Relaxed structures from a DFT study of Si2Cl6 adsorbed on Si-terminated NiSi2(111) precovered with 1.7 PF3 per nm²

They can include metastable forms and reference structures, such as a clean host or a free molecule. Learned potentials proposed many of the starting structures, and made any amorphous part.

A slab (Cl6F6Ni36P2Si74), relaxed in rev-vdW-DF2 with the first 54 atoms held:
124
Lattice="11.5344 0 0 -5.7672 9.9891 0 0 0 30" pbc="T T F"
Si 0 2.22 6
Si 3.845 2.22 6
Si 7.69 2.22 6
Si -1.922 5.55 6
Si 1.922 5.55 6
Si 5.767 5.55 6
Si -3.845 8.879 6
Si 0 8.879 6
Si 3.845 8.879 6
Ni 1.922 1.11 6.785
Ni 5.767 1.11 6.785
Ni 9.612 1.11 6.785
Ni 0 4.44 6.785
Ni 3.845 4.44 6.785
Ni 7.69 4.44 6.785
Ni -1.922 7.769 6.785
Ni 1.922 7.769 6.785
Ni 5.767 7.769 6.785
Si 0 0 7.57
Si 3.845 0 7.57
Si 7.69 0 7.57
Si -1.922 3.33 7.57
Si 1.922 3.33 7.57
Si 5.767 3.33 7.57
Si -3.845 6.659 7.57
Si 0 6.659 7.57
Si 3.845 6.659 7.57
Si 1.922 1.11 9.139
Si 5.767 1.11 9.139
Si 9.612 1.11 9.139
Si 0 4.44 9.139
Si 3.845 4.44 9.139
Si 7.69 4.44 9.139
Si -1.922 7.769 9.139
Si 1.922 7.769 9.139
Si 5.767 7.769 9.139
Ni 0 0 9.924
Ni 3.845 0 9.924
Ni 7.69 0 9.924
Ni -1.922 3.33 9.924
Ni 1.922 3.33 9.924
Ni 5.767 3.33 9.924
Ni -3.845 6.659 9.924
Ni 0 6.659 9.924
Ni 3.845 6.659 9.924
Si 0 2.22 10.709
Si 3.845 2.22 10.709
Si 7.69 2.22 10.709
Si -1.922 5.55 10.709
Si 1.922 5.55 10.709
Si 5.767 5.55 10.709
Si -3.845 8.879 10.709
Si 0 8.879 10.709
Si 3.845 8.879 10.709
Si -1.889 3.31 12.273
Si 1.955 3.311 12.276
Si 5.802 3.311 12.273
Si -3.811 6.643 12.278
Si 0.034 6.642 12.273
Si 3.879 6.642 12.273
Si -5.734 9.97 12.273
Si -1.888 9.971 12.273
Si 1.955 9.971 12.276
Ni 0.031 2.196 13.056
Ni 3.885 2.198 13.057
Ni 7.725 2.203 13.065
Ni -1.883 5.529 13.063
Ni 1.959 5.535 13.055
Ni 5.802 5.529 13.062
Ni -3.807 8.864 13.067
Ni 0.033 8.859 13.065
Ni 3.883 8.859 13.064
Si 0.046 4.414 13.847
Si 3.878 4.415 13.844
Si 1.962 1.097 13.851
Si 5.809 1.087 13.852
Si 9.646 1.087 13.855
Si 7.729 4.42 13.854
Si -1.883 7.748 13.858
Si 5.807 7.749 13.856
Si 1.96 7.753 13.852
Si 0.02 2.168 15.437
Si 3.934 2.169 15.437
Si 7.746 2.204 15.45
Si -1.826 5.497 15.443
Si 5.785 5.5 15.44
Si 1.978 5.558 15.434
Si 0.043 8.842 15.45
Si -3.788 8.897 15.449
Si 3.913 8.843 15.451
Ni 1.98 1.104 16.163
Ni 5.832 1.075 16.162
Ni 9.659 1.075 16.168
Ni 0.075 4.398 16.158
Ni 3.883 4.4 16.152
Ni 7.747 4.42 16.16
Ni -1.874 7.734 16.166
Ni 1.978 7.748 16.161
Ni 5.832 7.736 16.163
Si 1.979 3.301 16.814
Si -3.789 6.628 16.808
Si -1.862 3.307 16.931
Si 5.817 3.311 16.918
Si 0.053 6.622 16.928
Si 3.903 6.622 16.926
Si -5.704 9.962 16.934
Si -1.871 9.959 16.939
Si 1.976 9.959 16.861
P 2.027 3.372 19.172
P -3.806 6.639 19.154
F 3.253 2.715 19.901
F 2.028 4.783 19.862
F 6.523 5.946 19.884
F -2.608 5.954 19.904
F -3.816 8.031 19.882
Cl 7.468 2.429 19.977
F 0.851 2.69 19.958
Cl 3.954 8.736 20.001
Cl 0.613 8.497 20.256
Si 2.331 9.092 21.203
Si 7.984 1.396 21.671
Cl 9.814 2.042 22.333
Cl 2.547 8.046 22.952
Cl 6.57 1.725 23.118

A slab (Cl6F6Ni36P2Si74), relaxed in rev-vdW-DF2 with the first 54 atoms held:
124
Lattice="11.5344 0 0 -5.7672 9.9891 0 0 0 30" pbc="T T F"
Si 0 2.22 6
Si 3.845 2.22 6
Si 7.69 2.22 6
Si -1.922 5.55 6
Si 1.922 5.55 6
Si 5.767 5.55 6
Si -3.845 8.879 6
Si 0 8.879 6
Si 3.845 8.879 6
Ni 1.922 1.11 6.785
Ni 5.767 1.11 6.785
Ni 9.612 1.11 6.785
Ni 0 4.44 6.785
Ni 3.845 4.44 6.785
Ni 7.69 4.44 6.785
Ni -1.922 7.769 6.785
Ni 1.922 7.769 6.785
Ni 5.767 7.769 6.785
Si 0 0 7.57
Si 3.845 0 7.57
Si 7.69 0 7.57
Si -1.922 3.33 7.57
Si 1.922 3.33 7.57
Si 5.767 3.33 7.57
Si -3.845 6.659 7.57
Si 0 6.659 7.57
Si 3.845 6.659 7.57
Si 1.922 1.11 9.139
Si 5.767 1.11 9.139
Si 9.612 1.11 9.139
Si 0 4.44 9.139
Si 3.845 4.44 9.139
Si 7.69 4.44 9.139
Si -1.922 7.769 9.139
Si 1.922 7.769 9.139
Si 5.767 7.769 9.139
Ni 0 0 9.924
Ni 3.845 0 9.924
Ni 7.69 0 9.924
Ni -1.922 3.33 9.924
Ni 1.922 3.33 9.924
Ni 5.767 3.33 9.924
Ni -3.845 6.659 9.924
Ni 0 6.659 9.924
Ni 3.845 6.659 9.924
Si 0 2.22 10.709
Si 3.845 2.22 10.709
Si 7.69 2.22 10.709
Si -1.922 5.55 10.709
Si 1.922 5.55 10.709
Si 5.767 5.55 10.709
Si -3.845 8.879 10.709
Si 0 8.879 10.709
Si 3.845 8.879 10.709
Si -1.89 3.31 12.273
Si 1.956 3.311 12.273
Si 5.799 3.311 12.276
Si -3.812 6.639 12.273
Si 0.032 6.639 12.276
Si 3.879 6.639 12.273
Si -5.734 9.972 12.278
Si -1.889 9.971 12.273
Si 1.956 9.971 12.273
Ni 0.037 2.204 13.067
Ni 3.877 2.198 13.065
Ni 7.727 2.198 13.064
Ni -1.892 5.525 13.057
Ni 1.962 5.526 13.057
Ni 5.802 5.531 13.066
Ni -3.806 8.857 13.063
Ni 0.035 8.864 13.055
Ni 3.878 8.857 13.061
Si -1.877 7.743 13.848
Si 1.955 7.744 13.843
Si 1.96 1.087 13.858
Si 5.804 1.093 13.851
Si 9.651 1.088 13.856
Si 0.038 4.426 13.851
Si 3.886 4.415 13.852
Si 7.723 4.415 13.856
Si 5.806 7.748 13.854
Si 0.056 2.236 15.449
Si 3.886 2.181 15.449
Si -1.904 5.496 15.438
Si 2.01 5.497 15.437
Si 5.823 5.531 15.45
Si -3.751 8.825 15.443
Si 3.861 8.827 15.44
Si 0.054 8.886 15.433
Si 7.756 2.182 15.451
Ni 1.97 1.073 16.166
Ni 5.821 1.087 16.16
Ni 9.676 1.074 16.163
Ni 0.056 4.431 16.164
Ni 3.908 4.402 16.162
Ni 7.735 4.403 16.169
Ni -1.849 7.726 16.158
Ni 1.959 7.727 16.151
Ni 5.824 7.747 16.16
Si 0.056 6.629 16.814
Si -5.712 9.956 16.808
Si -1.861 3.3 16.936
Si 1.972 3.297 16.939
Si 5.819 3.297 16.861
Si -3.786 6.635 16.932
Si 3.893 6.638 16.918
Si -1.871 9.95 16.926
Si 1.979 9.949 16.923
P 0.1 6.698 19.172
P -5.727 9.957 19.157
F 0.031 1.356 19.89
F 1.322 6.037 19.903
F 0.102 8.109 19.864
F -4.529 9.269 19.902
F 4.603 9.262 19.885
Cl 7.745 1.99 20
Cl 5.498 5.701 19.988
F -1.08 6.018 19.955
Cl 4.399 1.798 20.238
Si 6.122 2.366 21.195
Si 6.035 4.659 21.669
Cl 7.882 5.286 22.299
Cl 6.314 1.308 22.939
Cl 4.651 4.994 23.143

A slab (Cl6F6Ni36P2Si74), relaxed in rev-vdW-DF2 with the first 54 atoms held:
124
Lattice="11.5344 0 0 -5.7672 9.9891 0 0 0 30" pbc="T T F"
Si 0 2.22 6
Si 3.845 2.22 6
Si 7.69 2.22 6
Si -1.922 5.55 6
Si 1.922 5.55 6
Si 5.767 5.55 6
Si -3.845 8.879 6
Si 0 8.879 6
Si 3.845 8.879 6
Ni 1.922 1.11 6.785
Ni 5.767 1.11 6.785
Ni 9.612 1.11 6.785
Ni 0 4.44 6.785
Ni 3.845 4.44 6.785
Ni 7.69 4.44 6.785
Ni -1.922 7.769 6.785
Ni 1.922 7.769 6.785
Ni 5.767 7.769 6.785
Si 0 0 7.57
Si 3.845 0 7.57
Si 7.69 0 7.57
Si -1.922 3.33 7.57
Si 1.922 3.33 7.57
Si 5.767 3.33 7.57
Si -3.845 6.659 7.57
Si 0 6.659 7.57
Si 3.845 6.659 7.57
Si 1.922 1.11 9.139
Si 5.767 1.11 9.139
Si 9.612 1.11 9.139
Si 0 4.44 9.139
Si 3.845 4.44 9.139
Si 7.69 4.44 9.139
Si -1.922 7.769 9.139
Si 1.922 7.769 9.139
Si 5.767 7.769 9.139
Ni 0 0 9.924
Ni 3.845 0 9.924
Ni 7.69 0 9.924
Ni -1.922 3.33 9.924
Ni 1.922 3.33 9.924
Ni 5.767 3.33 9.924
Ni -3.845 6.659 9.924
Ni 0 6.659 9.924
Ni 3.845 6.659 9.924
Si 0 2.22 10.709
Si 3.845 2.22 10.709
Si 7.69 2.22 10.709
Si -1.922 5.55 10.709
Si 1.922 5.55 10.709
Si 5.767 5.55 10.709
Si -3.845 8.879 10.709
Si 0 8.879 10.709
Si 3.845 8.879 10.709
Si -1.89 3.309 12.273
Si 1.955 3.31 12.273
Si 5.798 3.311 12.276
Si -3.813 6.639 12.273
Si 0.031 6.639 12.276
Si 3.878 6.639 12.273
Si -5.735 9.972 12.279
Si -1.89 9.971 12.273
Si 1.955 9.971 12.273
Ni 0.035 2.204 13.068
Ni 3.876 2.198 13.065
Ni 7.726 2.198 13.064
Ni -1.893 5.525 13.057
Ni 1.96 5.526 13.056
Ni 5.801 5.532 13.066
Ni -3.807 8.857 13.063
Ni 0.034 8.864 13.055
Ni 3.877 8.857 13.062
Si -1.878 7.743 13.847
Si 1.953 7.744 13.844
Si 1.959 1.087 13.857
Si 5.803 1.093 13.851
Si 9.649 1.089 13.857
Si 0.037 4.426 13.852
Si 3.885 4.415 13.852
Si 7.722 4.416 13.856
Si 5.805 7.748 13.854
Si 3.884 2.182 15.449
Si -1.905 5.496 15.438
Si 2.007 5.497 15.437
Si 5.82 5.532 15.45
Si -3.752 8.826 15.443
Si 3.858 8.827 15.44
Si 0.052 8.885 15.434
Si 0.053 2.236 15.451
Si 7.754 2.183 15.451
Ni 1.968 1.073 16.166
Ni 5.819 1.087 16.16
Ni 9.673 1.074 16.164
Ni 0.053 4.431 16.165
Ni 3.906 4.403 16.162
Ni 7.733 4.403 16.169
Ni -1.851 7.726 16.158
Ni 1.956 7.727 16.152
Ni 5.821 7.748 16.161
Si 0.053 6.629 16.816
Si -5.714 9.956 16.808
Si -1.865 3.3 16.94
Si 1.97 3.299 16.937
Si 5.817 3.298 16.86
Si -3.787 6.636 16.929
Si 3.891 6.638 16.919
Si 1.977 9.949 16.923
Si -1.872 9.951 16.927
P 0.097 6.71 19.178
P -5.721 9.986 19.154
F 0.054 1.395 19.87
F 1.317 6.046 19.911
F 0.11 8.125 19.86
F -4.523 9.297 19.902
F 4.607 9.311 19.899
Cl 7.524 1.938 20.041
Cl 5.616 5.803 19.971
F -1.086 6.042 19.967
Cl 4.165 2 20.181
Si 5.899 2.431 21.19
Si 5.968 4.722 21.676
Cl 7.821 5.194 22.414
Cl 5.961 1.358 22.935
Cl 4.533 5.17 23.069

A slab (Cl6F6Ni36P2Si74), relaxed in rev-vdW-DF2 with the first 54 atoms held:
124
Lattice="11.5344 0 0 -5.7672 9.9891 0 0 0 30" pbc="T T F"
Si 0 2.22 6
Si 3.845 2.22 6
Si 7.69 2.22 6
Si -1.922 5.55 6
Si 1.922 5.55 6
Si 5.767 5.55 6
Si -3.845 8.879 6
Si 0 8.879 6
Si 3.845 8.879 6
Ni 1.922 1.11 6.785
Ni 5.767 1.11 6.785
Ni 9.612 1.11 6.785
Ni 0 4.44 6.785
Ni 3.845 4.44 6.785
Ni 7.69 4.44 6.785
Ni -1.922 7.769 6.785
Ni 1.922 7.769 6.785
Ni 5.767 7.769 6.785
Si 0 0 7.57
Si 3.845 0 7.57
Si 7.69 0 7.57
Si -1.922 3.33 7.57
Si 1.922 3.33 7.57
Si 5.767 3.33 7.57
Si -3.845 6.659 7.57
Si 0 6.659 7.57
Si 3.845 6.659 7.57
Si 1.922 1.11 9.139
Si 5.767 1.11 9.139
Si 9.612 1.11 9.139
Si 0 4.44 9.139
Si 3.845 4.44 9.139
Si 7.69 4.44 9.139
Si -1.922 7.769 9.139
Si 1.922 7.769 9.139
Si 5.767 7.769 9.139
Ni 0 0 9.924
Ni 3.845 0 9.924
Ni 7.69 0 9.924
Ni -1.922 3.33 9.924
Ni 1.922 3.33 9.924
Ni 5.767 3.33 9.924
Ni -3.845 6.659 9.924
Ni 0 6.659 9.924
Ni 3.845 6.659 9.924
Si 0 2.22 10.709
Si 3.845 2.22 10.709
Si 7.69 2.22 10.709
Si -1.922 5.55 10.709
Si 1.922 5.55 10.709
Si 5.767 5.55 10.709
Si -3.845 8.879 10.709
Si 0 8.879 10.709
Si 3.845 8.879 10.709
Si -1.889 3.31 12.273
Si 1.956 3.311 12.273
Si 5.799 3.312 12.276
Si -3.812 6.639 12.273
Si 0.033 6.64 12.276
Si 3.878 6.64 12.273
Si -5.736 9.972 12.278
Si -1.889 9.972 12.273
Si 1.956 9.971 12.273
Ni 0.036 2.204 13.068
Ni 3.877 2.199 13.065
Ni 7.728 2.199 13.064
Ni -1.891 5.525 13.056
Ni 1.962 5.527 13.057
Ni 5.802 5.532 13.066
Ni -3.807 8.858 13.061
Ni 0.036 8.864 13.055
Ni 3.877 8.858 13.064
Si -1.878 7.744 13.844
Si 1.954 7.743 13.848
Si 1.96 1.088 13.857
Si 5.804 1.093 13.851
Si 9.65 1.089 13.857
Si 0.038 4.426 13.852
Si 3.886 4.416 13.854
Si 7.723 4.416 13.854
Si 5.805 7.749 13.854
Si 3.887 2.183 15.45
Si -1.901 5.496 15.436
Si 2.012 5.498 15.438
Si 5.821 5.533 15.45
Si -3.751 8.828 15.439
Si 3.859 8.826 15.444
Si 0.056 8.886 15.433
Si 0.053 2.236 15.45
Si 7.757 2.183 15.45
Ni 1.969 1.074 16.164
Ni 5.822 1.087 16.16
Ni 9.674 1.075 16.165
Ni 0.055 4.432 16.164
Ni 3.909 4.403 16.165
Ni 7.736 4.404 16.165
Ni -1.848 7.728 16.152
Ni 1.959 7.726 16.158
Ni 5.823 7.749 16.161
Si 0.054 6.63 16.816
Si -5.712 9.957 16.808
Si -1.864 3.3 16.941
Si 1.97 3.299 16.936
Si 5.822 3.299 16.859
Si -3.783 6.638 16.918
Si 3.895 6.636 16.93
Si -1.871 9.95 16.921
Si 1.978 9.951 16.929
P 0.024 6.701 19.177
P -5.72 9.984 19.155
F 0.043 1.392 19.872
F -1.19 6.037 19.918
F 0.022 8.113 19.866
F -4.514 9.307 19.898
F 4.617 9.296 19.902
Cl 4.027 1.978 20.032
Cl 6.054 5.779 19.972
F 1.212 6.027 19.952
Cl 7.386 1.928 20.177
Si 5.667 2.413 21.184
Si 5.676 4.703 21.675
Cl 3.847 5.241 22.429
Cl 5.571 1.336 22.925
Cl 7.138 5.093 23.058

A slab (Cl6F6Ni36P2Si74), relaxed in rev-vdW-DF2 with the first 54 atoms held:
124
Lattice="11.5344 0 0 -5.7672 9.9891 0 0 0 30" pbc="T T F"
Si 0 2.22 6
Si 3.845 2.22 6
Si 7.69 2.22 6
Si -1.922 5.55 6
Si 1.922 5.55 6
Si 5.767 5.55 6
Si -3.845 8.879 6
Si 0 8.879 6
Si 3.845 8.879 6
Ni 1.922 1.11 6.785
Ni 5.767 1.11 6.785
Ni 9.612 1.11 6.785
Ni 0 4.44 6.785
Ni 3.845 4.44 6.785
Ni 7.69 4.44 6.785
Ni -1.922 7.769 6.785
Ni 1.922 7.769 6.785
Ni 5.767 7.769 6.785
Si 0 0 7.57
Si 3.845 0 7.57
Si 7.69 0 7.57
Si -1.922 3.33 7.57
Si 1.922 3.33 7.57
Si 5.767 3.33 7.57
Si -3.845 6.659 7.57
Si 0 6.659 7.57
Si 3.845 6.659 7.57
Si 1.922 1.11 9.139
Si 5.767 1.11 9.139
Si 9.612 1.11 9.139
Si 0 4.44 9.139
Si 3.845 4.44 9.139
Si 7.69 4.44 9.139
Si -1.922 7.769 9.139
Si 1.922 7.769 9.139
Si 5.767 7.769 9.139
Ni 0 0 9.924
Ni 3.845 0 9.924
Ni 7.69 0 9.924
Ni -1.922 3.33 9.924
Ni 1.922 3.33 9.924
Ni 5.767 3.33 9.924
Ni -3.845 6.659 9.924
Ni 0 6.659 9.924
Ni 3.845 6.659 9.924
Si 0 2.22 10.709
Si 3.845 2.22 10.709
Si 7.69 2.22 10.709
Si -1.922 5.55 10.709
Si 1.922 5.55 10.709
Si 5.767 5.55 10.709
Si -3.845 8.879 10.709
Si 0 8.879 10.709
Si 3.845 8.879 10.709
Si -1.891 3.31 12.273
Si 1.955 3.311 12.273
Si 5.798 3.311 12.276
Si -3.814 6.639 12.273
Si 0.031 6.64 12.276
Si 3.877 6.64 12.273
Si -5.737 9.972 12.278
Si -1.89 9.971 12.273
Si 1.955 9.971 12.273
Ni 0.034 2.204 13.067
Ni 3.876 2.199 13.065
Ni 7.726 2.199 13.064
Ni -1.893 5.525 13.057
Ni 1.961 5.527 13.057
Ni 5.801 5.532 13.066
Ni -3.809 8.858 13.061
Ni 0.035 8.864 13.055
Ni 3.876 8.857 13.064
Si -1.879 7.744 13.844
Si 1.952 7.743 13.847
Si 1.958 1.088 13.856
Si 5.803 1.093 13.851
Si 9.648 1.088 13.858
Si 0.037 4.426 13.851
Si 3.885 4.416 13.853
Si 7.721 4.416 13.854
Si 5.804 7.748 13.854
Si 0.05 2.236 15.449
Si 3.884 2.182 15.45
Si -1.904 5.496 15.437
Si 2.009 5.498 15.437
Si -3.754 8.827 15.439
Si 3.857 8.826 15.444
Si 0.054 8.886 15.434
Si 7.754 2.183 15.451
Si 5.819 5.532 15.45
Ni 1.966 1.074 16.164
Ni 5.819 1.087 16.16
Ni 9.672 1.074 16.165
Ni 0.052 4.432 16.163
Ni 3.906 4.403 16.165
Ni 7.733 4.404 16.166
Ni -1.851 7.728 16.152
Ni 1.956 7.726 16.158
Ni 5.82 7.748 16.161
Si 0.052 6.63 16.814
Si -5.715 9.957 16.808
Si -1.867 3.3 16.941
Si 1.966 3.3 16.933
Si 5.819 3.298 16.861
Si -3.786 6.638 16.921
Si 3.893 6.636 16.93
Si -1.874 9.95 16.922
Si 1.976 9.951 16.929
P 0.017 6.699 19.173
P -5.728 9.969 19.154
F 0.045 1.372 19.881
F -1.199 6.035 19.912
F 1.203 6.022 19.948
F 0.015 8.11 19.863
F -4.529 9.277 19.895
F 4.603 9.284 19.895
Cl 3.834 2.02 20.011
Cl 6.03 5.725 19.988
Cl 7.18 1.806 20.233
Si 5.466 2.381 21.2
Si 5.566 4.672 21.684
Cl 3.744 5.288 22.393
Cl 5.276 1.318 22.941
Cl 7.009 5.003 23.102
